With r²SCAN, we obtain for Ni8Zn2Sn in C2/m an electrons per atom (filled shells, Sn 5p) of 3.1 and a band centre from the Fermi level (filled shells, Sn 5p) of -4.59 eV.
With r2SCAN+rVV10, we obtain for GaCa$_2$SbP in P2$_1$/m a states at the Fermi level per eV per atom of its element (Ca 3d) of 0.28, a states at the Fermi level per eV per atom of its element (Ga 4s) of 0.088, a states at the Fermi level per eV per atom of its element (Ga 4p) of 0.52, a states at the Fermi level per eV per atom of its element (Sb 5s) of 0.020, a states at the Fermi level per eV per atom of its element (Sb 5p) of 0.38 and a states at the Fermi level per eV per atom of its element (P 3p) of 0.19.
With r²SCAN, we obtain for Tl$_6$Hg$_2$Sb in P$\bar{6}$2m a plasma frequency of 3.92 eV, a rms Fermi velocity of 8.07 ×10⁵ m/s, a resistivity times mean free path of 27.1 ×10⁻¹⁶ Ω m², a lowest plasma frequency of 3.38 eV, a highest plasma frequency of 4.82 eV and a resistivity times mean free path along best axis of 18.4 ×10⁻¹⁶ Ω m².
Calculations on TaCrLaO$_6$ in P$\bar{3}$1c with r2SCAN+U yield a Curie temperature of 12 K, a mean field temperature of 16 K, a Curie Weiss temperature of 16 K, a magnon bandwidth of 5.4 meV, a spin wave stiffness of 21 meV Å² and an exchange stiffness of 0.14 pJ/m.
Calculations on Ga$_2$Pt$_2$YCa in P$\bar{3}$m1 with r²SCAN yield a unscreened plasma energy of free electrons of 5.46 eV, a least unscreened plasma energy over polarisations of 3.83 eV, a lowest plasmon of 12.86 eV, a plasmonic quality −ε1/ε2 at 633 nm of 1.0, a sunlight absorbed by an opaque piece of 36 % and a daylight through a 10 nm film of 50 %.
With r2SCAN+rVV10, we obtain for copper tetracyanonickelate in Cmcm a nearest neighbours (C–N) of 1.16 Å, a nearest neighbours (Ni–C) of 1.83 Å and a nearest neighbours (Cu–N) of 1.92 Å.
With r2SCAN+rVV10, we obtain for InTlP$_2$Se$_6$ in P$\bar{1}$ an energy above hull of 0.0 meV/atom, a cohesive energy of 3.20 eV/atom, a density of 5.33 g/cm³ and a formation energy with spin-orbit coupling of -0.354 eV/atom.
With r2SCAN+U, we obtain for CoEu$_2$BaO$_5$ in Immm a plasma frequency of 0.79 eV, a rms Fermi velocity of 0.91 ×10⁵ m/s, a resistivity times mean free path of 91.0 ×10⁻¹⁶ Ω m², a lowest plasma frequency of 0.55 eV, a highest plasma frequency of 1.01 eV and a resistivity times mean free path along best axis of 70.4 ×10⁻¹⁶ Ω m².
With r²SCAN, we obtain for Al$_3$RhY$_4$ in Pmm2 a magnetic moment of 0.07 μB per atom.
With r²SCAN, we obtain for Ni$_4$LaAs$_2$ in R$\bar{3}$m an electrons per atom (filled shells, La 5d) of 2.3, a band centre from the Fermi level (filled shells, La 5d) of -2.89 eV, an electrons per atom (filled shells, La 4f) of 0.2, a band centre from the Fermi level (filled shells, La 4f) of -1.86 eV, an electrons per atom (filled shells, Ni 3d) of 8.9 and a band centre from the Fermi level (filled shells, Ni 3d) of -1.94 eV.
With r2SCAN shifted to the HSE06 gap, we obtain for LiInSe$_2$O$_8$ in C2/m an onset of direct absorption at 1 per μm of 5.32 eV, a computed onset above band gap of 0.90 eV, an onset of direct absorption at 10 per μm of 5.93 eV, a direct absorption at 589 nm of 0.00 per μm and an efficiency of an ideal solar cell 0.5 μm thick by direct absorption of 0.0 %.
With HSE, we obtain for CrCa$_4$N$_4$ in Pnma a computed least direct gap of 2.43 eV and a computed band gap with spin-orbit coupling of 2.41 eV.
With r²SCAN, we obtain for NpRhAlO$_6$ in P4$_2$nm an energy above hull of 34 meV/atom, a cohesive energy of 5.87 eV/atom, a density of 7.70 g/cm³ and a formation energy with spin-orbit coupling of -2.527 eV/atom.
With r2SCAN+rVV10, we obtain for SnK$_4$SiS$_6$ in P1 an electrons per atom (filled shells, S 3p) of 4.9 and a band centre from the valence band top (filled shells, S 3p) of -1.45 eV.
With r2SCAN+U shifted to the HSE06 gap, we obtain for FrCuVF6 in Imma a refractive index at long wavelengths of 1.60, an electronic permittivity of 2.56, a refractive index at 589 nm of 1.66, a birefringence at long wavelengths of 0.103, a birefringence at 589 nm of 0.163 and a Abbe number of 6.2.
With r²SCAN, we obtain for Ga$_6$Ir$_5$Ni in P2/m an electrons per atom (filled shells, Ni 3d) of 8.9, a band centre from the Fermi level (filled shells, Ni 3d) of -2.07 eV, an electrons per atom (filled shells, Ir 5d) of 8.1, a band centre from the Fermi level (filled shells, Ir 5d) of -3.33 eV, an electrons per atom (filled shells, Ga 4s) of 1.0 and a band centre from the Fermi level (filled shells, Ga 4s) of -8.41 eV.